Simulation summary

The reaction Ru(PhEt)(Et-chd) → Ru(PhEt)* + Et-chd (Ru(PhEt)(Et-chd) = (1-ethyl-1,4-cyclohexadiene)(ethylbenzene)ruthenium) on amorphous Si$_3$N$_4$, surface groups: 4.3 NH$_2$/nm² + 4.3 NH/nm² (1.16 nm² of surface per supercell) was studied in HSE06-D3(BJ)//r²SCAN+rVV10 (remark: r2SCAN+rVV10 missed its lab check on barriers; a lower path may exist; an approximate top, which may be no true saddle; crowded by its periodic images; its edge-sharing tetrahedra may be unusually reactive; one patch of a glass that a learned potential made; the slab has a lower form), where its activation barrier from the adsorbed state equals 1.97 eV.